| compound | space group | theory | low-frequency dielectric constant |
|---|---|---|---|
| Sc2Se2S | Immm | r2SCAN | 20.9 |